We ran HSE on the complex formed by a carbon atom occupying a nitrogen lattice site and a vacancy on the boron sublattice in B1 N1 (F$\bar{4}$3m) (charge 0, spin 1, about C3v symmetry, nucleus: B with 3 N at 1.55 to 1.59 Å and 1 C at 1.56 Å, 3.04 Å from the atom with the most spin, mean of 3 alike) (remark: in a test radical the isotropic part was over 25% off the all-electron value) and found that its isotropic component of the boron-11 hyperfine interaction is 1.56 MHz and its dipolar hyperfine coupling T of ¹¹B (A∥ = a$_{iso}$ + 2T) is 0.55 MHz.